## Cu5AgO2 (space group Cm)
DFT (r2SCAN) results
average bond length from Ag to its 2 closest atoms: 2.629 Å
average bond length from Cu to its 2 closest atoms: 2.041 Å